Computed values

Task: estimate the r2SCAN+U result for CLiMnNaO7P [P21].
Answer: volume 11.9 Å³ per atom

Task: estimate the r2SCAN+rVV10 result for YSc6Te8 [Fm-3m].
Answer: states at the Fermi level 0.54 per eV per atom

Task: estimate the r2SCAN result for Au3Ni2Zn4 [C2/m].
Answer: states at the Fermi level 0.32 per eV per atom

Q: What does r2SCAN give for Ru2SiZr [Fm-3m]?
A: The electron density of states mass is 3.4 m_e, the effective density of conduction states at 300 K is 1.6e+20 per cm³, the distance to the next conduction band is 0.00 eV, the hole mass is 0.17 m_e, the hole density of states mass is 0.41 m_e and the effective density of valence states at 300 K is 6.7e+18 per cm³.

Task: estimate the r2SCAN+U+rVV10 result for Br8Cu2MoRb [P-1].
Answer: quadrupole coupling size (Cu) 66.8 MHz, highest NQR line (Cu) 33.5 MHz, field gradient Vzz (Mo) 0.99 ×10²¹ V/m², field gradient's asymmetry (Mo) 0.61, quadrupole coupling size (Mo) 0.524 MHz and highest NQR line (Mo) 0.148 MHz

Task: estimate the r2SCAN result for Tb5Mg24 [I-43m].
Answer: unscreened plasma energy of free electrons 2.65 eV, lowest plasmon 11.24 eV, plasmonic quality −ε1/ε2 at 633 nm 1.0, sunlight absorbed by an opaque piece 27 %, daylight through a 10 nm film 26 % and mean interband ε2 from 800 to 2500 nm 56

Task: estimate the r2SCAN result for Ag2F2SSr2Te [P4mm].
Answer: elastic constant (C11) 109 GPa, elastic constant (C12) 30.3 GPa, elastic constant (C13) 43.7 GPa, elastic constant (C33) 71.9 GPa, elastic constant (C44) 31.1 GPa and elastic constant (C66) 23.1 GPa

Q: What does r2SCAN+U+rVV10 give for Fe2SnBr8 [C2/m]?
A: The energy above hull is 137 meV/atom, the density is 3.99 g/cm³ and the formation energy with spin-orbit coupling is -0.653 eV/atom.

Q: What does r2SCAN give for Ti3Al5 [I4/mmm]?
A: The permittivity at 633 nm (ε1) is -1.3 and the permittivity at 633 nm (ε2) is 24.

Q: What does r2SCAN+U give for As2Fe2K2O9 [Pnma]?
A: The volume is 14.7 Å³ per atom.

Task: estimate the r2SCAN result for Ba8Ga2Pt [C2/m].
Answer: mean Bader basin volume (Ba) 38.1 Å³, mean Bader basin volume (Pt) 50.7 Å³ and mean Bader basin volume (Ga) 52.1 Å³

Task: estimate the r2SCAN result for InMo2Ti3 [P4/mmm].
Answer: mean Bader basin volume (Ti) 11.2 Å³, mean Bader basin volume (Mo) 21.9 Å³ and mean Bader basin volume (In) 24.2 Å³

Task: estimate the r2SCAN result for YMn2P2 [I4/mmm].
Answer: permittivity at 633 nm (ε1) 2.6 and permittivity at 633 nm (ε2) 17

Task: estimate the r2SCAN result for CeGeTi [I4/mmm].
Answer: absorption of a small sphere in water (400 to 700 nm) 15 μm²/μm³ and absorption of a small sphere in water (700 to 1350 nm) 4.9 μm²/μm³

Task: estimate the r2SCAN result for CoGa3Ru2Sc3 [P-62m].
Answer: reflectance (450 nm) 52 %, reflectance (550 nm) 53 %, reflectance (633 nm) 53 % and reflectance (650 nm) 55 %

Task: estimate the r2SCAN+U result for RbCr(C2O4)2·2H2O [C2/m].
Answer: mean electron mass 11.00 electron masses